DFT results

## gas-phase reaction ScCp2(OSiMe3) → ScCp2 + OSiMe3
PBE0-D3(BJ) results
R(Sc-O_LG) in the reactant, LG = leaving group: 1.903 Å
total Wiberg-Mayer bond order to the dissociating ligand: 0.85
relaxed force constant of the bond that breaks: 280 N/m
Bader fragment charge of the leaving ligand before dissociation: -0.71 e
electronic dissociation energy with fragments kept at their geometries in the reactant: 540 kJ/mol